NiC4N6 [P42/mnm] by r²SCAN => specific heat capacity at constant volume c_V (T = 298 K) 0.900 kJ/(kg K)
TiAg2SiO5 [No. 129] by r²SCAN => specific heat capacity at constant volume c_V (T = 298 K) 0.451 kJ/(kg K)